Calculated properties

crystal  space group  case  theory  calculated band gap E_g [eV]
VSe  Cmcm, no. 63  +3% biaxial strain in the (001) plane  PBE+U  2.0
Sc6YN7  Immm, no. 71  -  DFT-LDA  0.0